Relaxed structures from a DFT study of these cases:
- an O vacancy with 2 N in place of 2 O beside it near the interface of orthorhombic HfO2(100) on amorphous SiO2
- an O vacancy near the interface of orthorhombic HfO2(100) on amorphous SiO2

They can include metastable forms and reference structures, such as a clean host or a free molecule. Learned potentials proposed many of the starting structures, and made any amorphous part.

A periodic cell (Hf50N2O171Si37, charge +2), relaxed in HSE06:
260
Lattice="11.2608 0 0 0.0512 11.2991 0 0 0 25.829" pbc="T T T"
O 11.12 10.204 0.014
O 6.661 1.061 0.131
O 2.822 5.988 0.165
O 4.89 7.626 0.218
O 9.222 1.882 0.279
O 0.274 6.728 0.323
O 7.188 8.819 0.26
O 4.823 4.12 0.411
O 2.399 10.889 0.373
Hf 2.364 1.803 0.913
Hf 9.031 4.084 0.914
Hf 1.037 4.914 0.887
Hf 3.499 9.259 1.051
Hf 11.205 8.55 1.156
Hf 6.756 10.664 1.224
Hf 5.841 2.764 1.325
Hf 4.576 5.848 1.261
Hf 10.382 0.58 1.394
Hf 8.151 7.358 1.381
O 8.708 10.676 1.738
O 4.181 1.581 1.778
O 10.82 3.678 1.82
O 6.506 6.168 1.87
O 1.802 8.406 1.883
O 0.895 1.07 2.425
O 7.629 3.304 2.398
O 1.974 3.374 2.412
O 5.286 10.038 2.396
O 9.847 7.883 2.534
O 8.811 5.569 2.564
O 4.103 7.875 2.648
O 10.951 10.165 2.65
O 6.427 0.995 2.702
O 3.197 5.553 2.657
O 0.686 6.096 2.944
O 5.258 3.965 3.025
O 7.441 8.598 2.996
O 2.979 10.665 3.01
O 9.728 1.597 3.089
Hf 4.553 0.489 3.566
Hf 0.219 2.812 3.563
Hf 6.988 5.074 3.604
Hf 2.358 7.269 3.574
Hf 9.189 9.637 3.667
Hf 5.588 8.538 3.94
Hf 1.22 10.808 3.937
Hf 7.883 1.786 3.97
Hf 3.38 4.031 3.974
Hf 10.222 6.258 3.975
O 3.445 1.938 4.453
O 10.262 4.201 4.497
O 5.775 6.479 4.482
O 1.214 8.727 4.498
O 8.035 11.039 4.518
O 0.473 1.258 4.991
O 7.241 3.537 5.032
O 9.492 8.058 5.031
O 5.005 10.3 5.015
O 2.7 5.782 5.097
O 1.629 3.515 5.198
O 8.392 5.793 5.201
O 10.633 10.313 5.23
O 6.119 1.278 5.287
O 3.912 8.024 5.272
O 9.087 2.006 5.732
O 4.624 4.237 5.698
O 0.121 6.494 5.715
O 6.882 8.783 5.689
O 2.416 11.021 5.695
Hf 2.252 1.76 6.214
Hf 9.031 4.052 6.224
Hf 4.538 6.28 6.224
Hf 11.275 8.576 6.218
Hf 6.795 10.833 6.235
Hf 10.262 0.595 6.546
Hf 5.822 2.854 6.602
Hf 1.313 5.097 6.592
Hf 8.048 7.393 6.558
Hf 3.6 9.626 6.578
O 10.844 3.958 7.133
O 6.362 6.216 7.132
O 1.865 8.499 7.107
O 8.599 10.764 7.147
O 4.066 1.773 7.17
O 0.762 1.13 7.555
O 9.809 7.921 7.621
O 7.588 3.419 7.692
O 3.099 5.626 7.652
O 5.357 10.201 7.654
O 8.723 5.656 7.829
O 10.935 10.155 7.814
O 6.442 1.175 7.922
O 1.918 3.375 7.902
O 4.211 7.954 7.921
O 0.719 6.248 8.332
O 3.003 10.811 8.3
O 9.689 1.72 8.391
O 5.24 3.977 8.378
O 7.455 8.522 8.357
Hf 2.405 7.398 8.782
Hf 4.666 0.633 8.864
Hf 0.09 2.877 8.856
Hf 6.946 5.164 8.854
Hf 9.137 9.696 8.877
Hf 1.14 10.859 9.076
Hf 3.412 4.005 9.201
Hf 10.112 6.409 9.158
Hf 7.87 1.876 9.306
Hf 5.659 8.685 9.276
O 5.739 6.583 9.728
O 1.27 8.785 9.668
O 10.285 4.354 9.81
O 8.041 11.152 9.832
O 3.517 2.003 9.883
O 0.57 1.304 10.085
O 2.741 5.812 10.21
O 9.521 8.11 10.209
O 4.998 10.437 10.269
O 7.296 3.688 10.39
O 8.336 5.954 10.435
O 10.635 10.381 10.434
O 6.13 1.466 10.595
O 1.65 3.597 10.622
O 3.916 8.14 10.68
O 2.247 11.005 10.877
O 4.65 4.26 10.983
O 0.074 6.503 11.04
O 6.877 8.896 11.036
O 9.167 2.217 11.12
Hf 4.522 6.263 11.294
Hf 2.179 1.63 11.395
Hf 0.128 8.564 11.369
Hf 9.056 4.266 11.459
Hf 6.695 10.943 11.618
Hf 1.406 5.254 11.748
Hf 10.065 0.488 11.793
Hf 8.122 7.565 11.925
Hf 3.4 9.744 11.908
Hf 5.978 3.009 12.057
O 6.102 6.353 12.465
O 8.402 11.141 12.458
O 0.439 1.721 12.576
O 10.925 4.23 12.601
N 1.625 8.781 12.551
O 9.746 8.49 12.758
O 3.391 0.843 12.854
O 2.98 6.15 12.865
O 8.784 5.811 12.959
O 6.017 1.225 13.082
O 5.122 10.282 13.054
O 7.641 3.699 13.182
O 4.527 3.357 13.42
O 1.915 3.686 13.377
O 10.784 10.744 13.354
Si 0.37 3.049 13.462
N 2.469 9.146 13.632
Si 4.726 0.455 13.724
O 7.251 8.096 13.72
Si 6.192 6.96 14.012
Si 10.159 9.445 14.049
Si 8.073 4.974 14.182
Si 3.288 3.619 14.379
Si 3.301 6.478 14.487
O 4.705 7.285 14.529
O 6.774 5.69 14.831
O 0.068 8.61 14.785
O 11.033 2.734 14.867
O 3.419 5.015 15.138
Si 1.647 8.697 15.07
O 9.016 9.61 15.172
O 4.607 0.634 15.331
O 2.142 7.168 15.329
O 2.842 2.458 15.401
O 9.098 4.865 15.409
O 0.406 0.343 15.966
Si 11.025 1.791 16.189
Si 4.032 1.821 16.317
O 5.05 3.086 16.45
O 9.491 7.325 16.443
O 1.8 9.528 16.455
O 9.472 1.586 16.557
Si 9.175 8.913 16.636
Si 9.488 5.746 16.749
Si 0.607 10.45 17.068
O 7.458 3.071 17.247
O 10.877 5.084 17.24
O 0.549 2.634 17.315
O 10.467 9.645 17.318
O 7.776 9.104 17.458
Si 5.993 3.546 17.692
O 3.578 1.402 17.806
Si 8.643 2.16 17.818
O 8.522 5.505 17.989
O 6.015 5.114 18.117
Si 11.063 3.774 18.19
O 1.016 11.167 18.456
O 7.991 0.941 18.636
O 9.673 3.078 18.677
Si 7.055 8.862 18.912
O 5.501 2.688 18.962
Si 7.279 5.759 18.954
O 5.438 8.992 19.161
Si 4.181 1.82 19.28
O 7.294 7.321 19.287
O 0.692 4.165 19.445
O 1.221 6.795 19.671
Si 8.435 0.062 19.916
O 7.764 9.919 19.911
Si 0.344 10.846 19.896
O 10.066 11.227 19.873
O 0.481 9.263 20.044
O 4.614 0.488 20.053
O 3.253 2.646 20.333
O 3.03 8.645 20.336
O 7.441 5 20.363
Si 1.156 5.351 20.402
Si 1.502 8.142 20.529
Si 4.63 8.723 20.562
O 2.64 5.084 20.942
O 0.978 0.367 21.089
O 8.074 0.882 21.235
O 5.08 4.275 21.172
O 5.129 7.381 21.321
Si 3.561 3.861 21.395
Si 4.65 0.143 21.639
Si 6.575 4.571 21.654
O 0.165 5.444 21.681
O 4.993 9.868 21.651
O 1.058 7.869 22.068
O 7.237 3.23 22.238
O 3.251 0.437 22.337
O 5.758 1.024 22.411
Si 7.249 1.632 22.362
Si 1.672 0.617 22.507
O 6.466 5.729 22.788
Si 0.417 6.574 22.812
Si 5.423 6.969 22.857
O 3.36 3.609 22.989
O 1.358 2.089 23.109
O 4.053 6.64 23.643
O 1.223 10.843 23.627
O 10.312 6.744 23.651
O 6.127 8.172 23.715
O 8.042 1.349 23.752
O 1.563 6.173 23.864
Si 2.481 2.798 24.076
Si 2.784 6.916 24.634
O 3.276 1.7 24.935
O 2.608 8.441 25.142
Si 7.858 1.893 25.227
Si 10.092 6.406 25.228
Si 5.823 8.646 25.205
Si 1.108 11.038 25.204
O 1.835 3.534 25.439
O 10.581 4.751 25.469
O 7.371 3.391 25.593
O 5.155 10.071 25.601
O 0.545 1.202 25.732
O 8.554 5.863 25.794
O 9.593 7.953 25.821

A periodic cell (Hf50N2O171Si37, charge +1, net moment 1 μB), relaxed in HSE06:
260
Lattice="11.2608 0 0 0.0512 11.2991 0 0 0 25.829" pbc="T T T"
O 9.635 7.973 0.012
O 11.166 10.219 0.025
O 6.711 1.077 0.158
O 2.861 6.003 0.16
O 4.926 7.646 0.222
O 9.267 1.915 0.318
O 0.326 6.76 0.327
O 7.229 8.842 0.273
O 4.855 4.134 0.434
O 2.439 10.912 0.375
Hf 2.397 1.826 0.93
Hf 1.079 4.949 0.935
Hf 9.071 4.116 0.955
Hf 3.537 9.285 1.071
Hf 11.246 8.573 1.18
Hf 4.614 5.871 1.275
Hf 6.801 10.682 1.259
Hf 10.426 0.602 1.425
Hf 5.879 2.788 1.361
Hf 8.189 7.379 1.403
O 4.217 1.598 1.789
O 8.754 10.703 1.76
O 10.86 3.708 1.856
O 6.547 6.182 1.88
O 1.845 8.432 1.899
O 0.939 1.091 2.446
O 7.671 3.323 2.431
O 2.014 3.389 2.432
O 5.316 10.061 2.415
O 8.851 5.593 2.583
O 4.147 7.89 2.65
O 9.883 7.907 2.554
O 6.465 1.016 2.733
O 3.223 5.569 2.655
O 10.995 10.189 2.677
O 0.722 6.124 2.948
O 5.296 3.987 3.043
O 7.476 8.637 3.001
O 3.015 10.688 3.034
O 9.772 1.617 3.118
Hf 4.591 0.51 3.597
Hf 0.261 2.834 3.601
Hf 7.028 5.094 3.638
Hf 2.41 7.295 3.598
Hf 9.235 9.66 3.702
Hf 7.926 1.808 4.016
Hf 3.419 4.054 3.998
Hf 10.267 6.28 4.004
Hf 5.627 8.561 3.963
Hf 1.261 10.833 3.978
O 3.495 1.961 4.484
O 10.316 4.227 4.532
O 5.804 6.507 4.478
O 1.258 8.753 4.52
O 8.075 11.057 4.549
O 0.519 1.283 5.027
O 9.533 8.078 5.048
O 5.047 10.324 5.043
O 7.284 3.557 5.057
O 2.741 5.799 5.093
O 1.674 3.533 5.215
O 8.441 5.808 5.205
O 6.162 1.296 5.321
O 3.924 8.055 5.259
O 10.674 10.34 5.268
O 4.66 4.249 5.713
O 0.176 6.522 5.724
O 6.92 8.799 5.7
O 2.459 11.046 5.732
O 9.139 2.025 5.766
Hf 4.557 6.314 6.248
Hf 2.296 1.79 6.262
Hf 9.078 4.078 6.277
Hf 0.067 8.599 6.251
Hf 6.832 10.853 6.27
Hf 10.325 0.631 6.607
Hf 5.843 2.876 6.643
Hf 1.354 5.111 6.623
Hf 8.094 7.396 6.574
Hf 3.64 9.643 6.612
O 6.406 6.211 7.094
O 4.109 1.752 7.23
O 10.898 3.966 7.186
O 1.888 8.572 7.178
O 8.638 10.804 7.195
O 0.833 1.133 7.601
O 3.128 5.65 7.634
O 9.858 7.942 7.638
O 7.616 3.433 7.699
O 5.405 10.209 7.698
O 8.765 5.678 7.831
O 10.987 10.17 7.844
O 1.984 3.378 7.911
O 4.248 7.952 7.853
O 6.499 1.159 7.952
O 0.759 6.267 8.328
O 7.504 8.532 8.341
O 9.753 1.754 8.437
O 5.25 3.966 8.4
O 3.078 10.79 8.376
Hf 2.476 7.387 8.84
Hf 4.722 0.643 8.937
Hf 0.195 2.887 8.934
Hf 6.922 5.218 8.876
Hf 9.194 9.691 8.868
Hf 1.229 10.786 9.136
Hf 10.191 6.413 9.19
Hf 7.908 1.931 9.306
Hf 3.428 4.007 9.305
Hf 5.687 8.654 9.261
O 5.71 6.629 9.645
O 1.273 8.736 9.786
O 10.338 4.382 9.867
O 3.547 1.932 10.034
O 8.262 11.218 9.982
O 0.622 1.217 10.116
O 2.749 5.782 10.143
O 9.603 8.14 10.232
O 7.283 3.702 10.363
O 8.392 5.949 10.369
O 10.681 10.324 10.403
O 5.02 10.432 10.373
O 3.808 8.183 10.538
O 6.181 1.437 10.566
O 1.624 3.489 10.591
O 6.965 8.978 10.922
O 4.662 4.289 11.002
O 2.241 10.823 11.044
O 9.086 2.197 11.139
O 0.147 6.675 11.063
Hf 4.364 6.351 11.443
Hf 2.144 1.546 11.501
Hf 8.992 4.262 11.486
Hf 0.141 8.702 11.492
Hf 6.794 10.965 11.639
Hf 9.955 0.437 11.675
Hf 1.227 5.195 11.83
Hf 8.14 7.524 11.769
Hf 5.885 3.048 12.024
Hf 3.685 9.66 12.016
O 6.308 6.364 12.125
O 10.773 3.924 12.469
O 0.258 1.448 12.626
O 8.464 11.073 12.629
N 2.923 5.862 12.739
O 9.755 8.237 12.766
O 3.424 0.641 12.936
O 8.727 5.802 12.948
O 6.074 1.262 13.046
O 10.926 10.289 13.015
O 4.6 7.851 13.086
N 1.94 8.992 13.122
O 5.286 10.323 13.146
O 1.864 3.166 13.237
O 7.394 3.824 13.177
Si 0.232 2.854 13.414
O 4.441 3.217 13.474
Si 6.044 7.253 13.524
O 7.266 8.252 13.489
Si 4.832 0.508 13.769
O 0.718 5.671 13.8
Si 10.095 9.261 13.99
Si 7.743 5.173 14.105
Si 3.124 3.422 14.348
Si 2.222 5.987 14.269
O 6.404 6.027 14.568
O 11.231 8.463 14.823
Si 1.561 8.673 14.838
O 10.894 2.729 14.853
O 2.884 4.788 15.149
O 2.397 7.34 15.142
O 9.015 9.636 15.12
O 4.789 0.683 15.383
O 2.821 2.25 15.429
O 8.612 4.992 15.444
O 0.26 0.371 15.894
O 1.782 9.656 16.123
Si 10.904 1.815 16.183
Si 4.073 1.814 16.35
O 9.358 7.356 16.431
O 4.96 3.179 16.497
O 9.364 1.601 16.6
Si 9.151 8.952 16.607
Si 9.304 5.772 16.698
Si 0.604 10.457 16.934
O 10.706 5.033 17.039
O 0.456 2.638 17.304
O 7.384 3.125 17.281
O 10.496 9.619 17.256
O 7.783 9.218 17.466
Si 5.93 3.64 17.714
O 3.655 1.365 17.847
Si 8.563 2.217 17.857
Si 10.969 3.832 18.109
O 5.986 5.212 18.125
O 8.521 5.557 18.073
O 1.076 11.103 18.347
O 7.924 1.021 18.72
O 9.614 3.134 18.689
Si 7.079 8.946 18.927
O 5.466 2.802 19.007
Si 7.247 5.833 18.983
O 5.465 9.091 19.2
Si 4.209 1.847 19.315
O 0.619 4.316 19.32
O 7.291 7.401 19.289
O 1.251 6.874 19.657
O 10.069 0.03 19.758
Si 0.392 10.89 19.813
Si 8.486 0.119 19.936
O 7.834 9.965 19.936
O 0.483 9.315 20.047
O 4.711 0.55 20.106
Si 1.14 5.414 20.346
O 3.234 2.638 20.357
O 7.386 5.069 20.387
O 3.048 8.71 20.361
Si 1.515 8.206 20.539
Si 4.652 8.78 20.59
O 2.618 5.081 20.868
O 1.036 0.39 21.031
O 5.05 4.289 21.227
O 8.179 0.888 21.303
O 5.155 7.427 21.33
Si 3.524 3.877 21.399
O 0.177 5.498 21.649
Si 4.695 0.186 21.686
Si 6.552 4.592 21.677
O 5.004 9.906 21.7
O 1.059 7.916 22.069
O 7.251 3.249 22.216
O 3.279 0.499 22.342
Si 7.311 1.656 22.393
Si 1.688 0.643 22.482
O 5.828 1.025 22.468
O 6.463 5.748 22.813
Si 0.437 6.605 22.807
Si 5.443 7.007 22.869
O 3.295 3.664 22.992
O 1.342 2.103 23.099
O 4.069 6.685 23.639
O 1.249 10.873 23.618
O 10.34 6.752 23.663
O 6.16 8.201 23.727
O 8.105 1.416 23.786
O 1.593 6.208 23.847
Si 2.451 2.822 24.087
Si 2.804 6.944 24.642
O 3.271 1.727 24.925
Si 10.133 6.428 25.25
O 2.637 8.467 25.156
Si 5.862 8.672 25.223
Si 1.146 11.06 25.205
Si 7.903 1.925 25.27
O 1.837 3.556 25.461
O 10.622 4.78 25.507
O 7.405 3.419 25.632
O 5.195 10.095 25.621
O 0.578 1.219 25.745
O 8.592 5.886 25.811

A periodic cell (Hf50N2O171Si37, charge +1, net moment 1 μB), relaxed in HSE06:
260
Lattice="11.2608 0 0 0.0512 11.2991 0 0 0 25.829" pbc="T T T"
O 9.635 7.975 0.011
O 11.166 10.221 0.027
O 6.712 1.078 0.152
O 2.862 6.003 0.172
O 4.927 7.646 0.234
O 9.268 1.919 0.327
O 0.324 6.761 0.333
O 7.229 8.846 0.279
O 4.857 4.139 0.432
O 2.438 10.911 0.382
Hf 2.396 1.828 0.936
Hf 1.079 4.947 0.93
Hf 9.069 4.12 0.958
Hf 3.537 9.283 1.073
Hf 11.242 8.576 1.184
Hf 4.614 5.868 1.286
Hf 6.798 10.687 1.262
Hf 10.427 0.604 1.43
Hf 5.879 2.791 1.359
Hf 8.188 7.383 1.406
O 4.215 1.606 1.796
O 8.752 10.706 1.761
O 10.859 3.713 1.859
O 6.547 6.187 1.884
O 1.841 8.437 1.901
O 7.666 3.33 2.431
O 2.011 3.396 2.43
O 5.312 10.07 2.42
O 0.935 1.097 2.455
O 8.848 5.598 2.586
O 9.878 7.914 2.556
O 6.464 1.024 2.726
O 3.218 5.577 2.665
O 4.141 7.899 2.659
O 10.993 10.193 2.683
O 5.289 3.998 3.041
O 0.717 6.133 2.956
O 7.47 8.641 3.006
O 9.769 1.622 3.122
O 3.011 10.698 3.051
Hf 4.591 0.52 3.603
Hf 0.256 2.841 3.605
Hf 7.023 5.102 3.641
Hf 2.401 7.303 3.602
Hf 9.226 9.667 3.705
Hf 7.922 1.813 4.014
Hf 3.413 4.061 4.003
Hf 10.261 6.287 4.007
Hf 5.62 8.57 3.971
Hf 1.257 10.84 3.988
O 3.485 1.967 4.491
O 10.305 4.232 4.532
O 5.797 6.513 4.483
O 1.252 8.759 4.526
O 8.059 11.063 4.542
O 0.511 1.293 5.043
O 9.525 8.085 5.047
O 7.276 3.562 5.056
O 2.731 5.809 5.099
O 5.034 10.333 5.051
O 1.665 3.545 5.214
O 8.429 5.815 5.207
O 6.145 1.305 5.306
O 3.919 8.065 5.273
O 10.67 10.346 5.274
O 4.647 4.257 5.721
O 0.164 6.528 5.734
O 6.907 8.809 5.705
O 9.129 2.026 5.768
O 2.442 11.052 5.753
Hf 2.289 1.802 6.269
Hf 9.069 4.082 6.275
Hf 4.543 6.322 6.253
Hf 0.058 8.607 6.258
Hf 6.818 10.865 6.273
Hf 10.319 0.635 6.614
Hf 5.835 2.876 6.641
Hf 1.349 5.121 6.628
Hf 8.079 7.407 6.572
Hf 3.628 9.651 6.627
O 6.387 6.222 7.106
O 4.093 1.756 7.24
O 10.892 3.964 7.179
O 1.88 8.563 7.181
O 8.637 10.794 7.165
O 0.832 1.145 7.635
O 3.117 5.667 7.641
O 9.842 7.955 7.626
O 7.606 3.441 7.694
O 5.392 10.214 7.708
O 8.751 5.688 7.825
O 6.476 1.172 7.92
O 1.982 3.391 7.901
O 4.234 7.966 7.877
O 10.982 10.186 7.869
O 0.75 6.28 8.347
O 9.745 1.745 8.431
O 5.249 3.963 8.417
O 7.484 8.516 8.354
O 3.055 10.783 8.41
Hf 2.465 7.402 8.847
Hf 0.19 2.888 8.922
Hf 6.906 5.232 8.879
Hf 9.165 9.713 8.88
Hf 4.712 0.64 8.953
Hf 10.162 6.446 9.169
Hf 1.204 10.814 9.17
Hf 7.895 1.914 9.281
Hf 3.435 3.984 9.311
Hf 5.675 8.651 9.283
O 5.663 6.613 9.679
O 10.355 4.412 9.829
O 1.247 8.756 9.788
O 8.094 11.173 9.854
O 3.521 1.923 10.034
O 2.737 5.774 10.145
O 0.577 1.236 10.191
O 9.59 8.163 10.214
O 7.28 3.707 10.347
O 8.385 5.955 10.359
O 5 10.427 10.389
O 6.164 1.447 10.548
O 1.629 3.493 10.535
O 10.636 10.388 10.454
O 3.795 8.176 10.591
O 6.94 8.949 10.949
O 9.08 2.183 11.098
O 4.617 4.272 11.073
O 0.092 6.71 11.101
O 2.182 10.814 11.121
Hf 9.007 4.259 11.46
Hf 4.329 6.348 11.5
Hf 0.14 8.765 11.503
Hf 2.135 1.565 11.576
Hf 6.854 10.958 11.609
Hf 1.191 5.189 11.658
Hf 10.143 0.58 11.781
Hf 8.134 7.519 11.769
Hf 5.951 3.024 11.999
Hf 3.677 9.676 12.048
O 6.298 6.324 12.138
O 10.811 3.943 12.33
O 8.556 11.099 12.538
O 0.343 1.671 12.722
N 2.684 6.041 12.698
O 9.711 8.367 12.712
O 3.494 0.608 12.929
O 8.776 5.811 12.94
O 6.152 1.21 13.017
O 7.492 3.799 13.148
N 1.928 8.919 13.143
O 5.323 10.273 13.15
O 10.989 10.363 13.086
O 2.1 3.12 13.184
O 4.599 7.754 13.184
Si 0.405 3.233 13.539
O 4.643 3.155 13.53
O 7.28 8.197 13.516
Si 6.068 7.187 13.558
Si 4.909 0.47 13.761
O 0.783 4.979 13.961
Si 10.051 9.345 13.972
Si 7.816 5.142 14.099
Si 3.302 3.357 14.339
Si 2.182 5.807 14.28
O 6.462 5.954 14.581
O 11.131 8.43 14.768
Si 1.466 8.567 14.831
O 10.947 2.769 14.872
O 3.16 4.783 15.056
O 8.98 9.682 15.123
O 2.073 7.125 15.192
O 4.86 0.651 15.378
O 2.905 2.237 15.44
O 8.698 4.979 15.434
O 0.335 0.374 15.897
O 1.735 9.554 16.103
Si 10.972 1.825 16.166
Si 4.148 1.77 16.363
O 9.348 7.362 16.435
O 5.028 3.137 16.513
O 9.434 1.59 16.596
Si 9.138 8.962 16.595
Si 9.339 5.775 16.708
Si 0.615 10.434 16.921
O 10.749 5.053 17.063
O 10.484 9.632 17.235
O 0.515 2.643 17.308
O 7.446 3.115 17.282
O 7.774 9.22 17.462
Si 5.99 3.611 17.728
Si 8.627 2.201 17.849
O 3.721 1.322 17.856
Si 11.018 3.83 18.111
O 6.022 5.183 18.139
O 8.548 5.547 18.075
O 1.104 11.056 18.34
O 7.976 1.007 18.708
O 9.665 3.125 18.687
Si 7.094 8.941 18.931
O 5.529 2.767 19.019
Si 7.278 5.823 18.99
O 5.483 9.085 19.22
Si 4.262 1.824 19.325
O 0.661 4.306 19.33
O 7.309 7.393 19.283
O 1.288 6.862 19.672
O 10.104 0.02 19.771
Si 0.423 10.868 19.812
Si 8.519 0.109 19.935
O 7.863 9.956 19.934
O 4.749 0.53 20.128
O 0.497 9.295 20.059
O 3.28 2.626 20.35
O 7.422 5.073 20.402
Si 1.171 5.404 20.36
O 3.068 8.712 20.382
Si 1.539 8.196 20.555
Si 4.673 8.772 20.611
O 2.645 5.065 20.888
O 1.079 0.371 21.024
O 5.081 4.282 21.223
O 8.197 0.881 21.299
O 5.17 7.413 21.342
Si 3.558 3.861 21.401
Si 4.724 0.172 21.708
Si 6.58 4.587 21.684
O 0.198 5.49 21.656
O 5.03 9.892 21.726
O 1.082 7.906 22.084
O 7.277 3.241 22.219
O 3.305 0.488 22.358
Si 7.337 1.648 22.396
Si 1.713 0.634 22.483
O 5.855 1.016 22.487
O 6.478 5.736 22.826
Si 0.45 6.596 22.815
Si 5.454 6.992 22.882
O 3.332 3.642 22.995
O 1.366 2.098 23.092
O 4.078 6.671 23.65
O 1.259 10.873 23.621
O 10.349 6.75 23.665
O 6.168 8.188 23.74
O 8.132 1.412 23.79
O 1.601 6.195 23.86
Si 2.469 2.816 24.087
Si 2.812 6.938 24.649
O 3.279 1.722 24.936
O 2.644 8.463 25.156
Si 5.863 8.669 25.23
Si 1.148 11.061 25.208
Si 7.91 1.925 25.271
Si 10.134 6.43 25.252
O 1.844 3.556 25.455
O 10.622 4.78 25.506
O 7.409 3.419 25.63
O 5.194 10.093 25.623
O 0.579 1.22 25.748
O 8.593 5.889 25.814
